{"compound": "the reaction Cu(P(CH3)3)(acac)* → Cu(acac)* + P(CH3)3* on Al-terminated θ-CuAl2(001) precovered with 15.9 Al per nm²", "system": "1.83 nm² cell, acac: acetylacetonate", "method": "harmonic transition-state theory on rev-vdW-DF2", "remark": "this method missed its lab check on clean surfaces' barriers; an adsorbed state may be short-lived; may be too fast, as any rise to the separated fragments isn't counted", "log10(k1/s⁻¹), forward step, T = 200 °C": 10.1, "log10(k1/s⁻¹), forward step, T = 300 °C": 10.8, "log10(k1/s⁻¹), forward step, T = 400 °C": 11.4}
{"compound": "Si(110) with one H on every top Si atom after H→I exchange of 7.2 per nm²", "system": "reaction H(surface) + 1/2 I2(g) → I(surface) + 1/2 H2(g), lateral cell area of 1.25 nm²", "method": "r2SCAN+rVV10", "remark": "this method missed its lab check on metals; a rebuilt layer, which a real surface needn't reach", "average reaction energy from zero to this coverage [eV]": -0.70}
{"compound": "non-crystalline In–Ga–Zn oxide with [In]:[Ga]:[Zn] = 1:4:1", "system": "H atom (of a hydroxyl; nearest O at 0.974 and 2.60 Å; its O has Ga at 2.08 Å (which has 5 O), Ga at 2.12 Å (5 O), In at 2.28 Å (3 O)) at interstitial H (charge -1; as a hydroxyl; nearest metals Ga at 2.4 Å, Ga at 2.5 Å, In at 2.5 Å, Ga at 3.3 Å and Ga at 3.5 Å)", "method": "LAK on r2SCAN geometries", "remark": "such values missed their lab check, which had only other elements; a learned potential made the glass; the structure isn't a minimum in HSE06; metals trap two of the electrons, and in HSE06 such forms are almost never as stable as charge +1; includes a lasting rearrangement of the glass", "quadrupolar coupling C_Q(²H) [MHz]": 0.280, "electric field gradient asymmetry parameter": 0.04}
{"compound": "non-crystalline In–Ga–Zn oxide with [In]:[Ga]:[Zn] = 2:3:1", "system": "Ga atom (bonded to 4 O; to 5 O without the defect; 2.37 Å from the defect) at an O vacancy holding one H (charge +1; as H on metal; the missing O was bonded to 2 In and 2 Ga; nearest metals Ga at 1.9 Å, Ga at 2.4 Å, In at 2.4 Å, In at 2.8 Å and In at 3.4 Å)", "method": "LAK on r2SCAN geometries", "remark": "such values missed their lab check; a learned potential made the glass", "⁷¹Ga NMR quadrupolar coupling parameter C_Q [MHz]": 15.1}
{"compound": "gas-phase ligand exchange Cu(iPr-amd) + BCl3 → CuCl + BCl2N(C(CH3)(NCH(CH3)2))(CH(CH3)2)", "system": "iPr-amd: N,N'-diisopropylacetamidinate", "method": "r2SCAN-D4//ωB97X-D3(BJ)", "remark": "not checked against measurements", "ΔH_rxn at 298 K [kJ mol⁻¹]": -111.3}
{"compound": "partially F-substituted Ge(100)-(2×1) with one OH and one H per dimer and all OH on the same side of the row, 1.6 OH nm⁻² exchanged for F", "system": "reaction OH(surface) + 1/2 F2(g) → F(surface) + 1/2 O2(g) + 1/2 H2(g), lateral cell area of 1.28 nm²", "method": "HSE06//r2SCAN+rVV10", "remark": "r2SCAN+rVV10 missed its lab check on metals", "average reaction energy from zero to this coverage [eV]": -0.58}
{"compound": "the reaction TaI5* → TaI4* + I* on Si-terminated TaSi2(10-12) precovered with 6.5 I per nm²", "system": "1.53 nm² cell", "method": "RPBE//rev-vdW-DF2", "remark": "the surface itself rearranges; the search may have missed a lower arrangement of the layer; the barrier may be too low, as DFT didn't follow the whole path", "energy of the activated complex relative to the reactant in the gas phase [eV]": 1.52}
{"compound": "gas-phase dissociation PdF(acac) → PdF + acac", "system": "acac: acetylacetonato", "method": "ωB97M-V//ωB97X-D3(BJ)", "remark": "not checked against measurements", "energy required to break the bond at T = 0 K [eV]": 2.56}